Computed values

Compound, Case, Theory, Remark, Lattice constant along the armchair direction [Å], Length of the zigzag lattice vector [Å], Thickness between the outermost atomic planes [Å], Polar cation displacement along the armchair direction [Å], 2D in-plane polarisation [pC/m], Z_eff per metal atom over its polar displacement [e]
1L-SnSe in the SnS-type phase, "+2% strain in the ZZ direction, AC lattice constant fixed, relaxed from a polar geometry", r²SCAN, not checked against measurements, 4.609, 4.241, 2.89, 0.460, 338, 4.5
1L-GeS in the SnS-type phase, "uniaxial strain ε = +4% (armchair), other in-plane axis fixed, optimized from a polar initial guess", LDA, not checked against measurements, 4.123, 3.715, 2.44, 0.417, 408, 4.7
1L-GeSe in the SnS-type phase, "uniaxial strain ε = +4% (armchair), other in-plane axis fixed, optimized from a polar initial guess", r2SCAN+rVV10, not checked against measurements, 4.800, 3.772, 2.60, 0.672, 509, 4.3
1L-SnTe in the SnS-type phase, "+4% strain in the ZZ direction, AC lattice constant fixed, relaxed from a polar geometry", r2SCAN+rVV10, not checked against measurements; another form is lower than the polar one, 4.605, 4.681, 2.98, 0.277, 230, 5.6
1L-SnS (SnS-type), "under +4% biaxial strain, relaxed from a polar initial structure", r²SCAN, not checked against measurements, 4.664, 4.104, 2.86, 0.642, 395, 3.7